First-principles data

compound & symmetry & case & method & E$_{form}$ [eV atom⁻¹] \\
\hline
ReOs2B & P3m1 & no spin & DFT-r2SCAN & -0.15 \\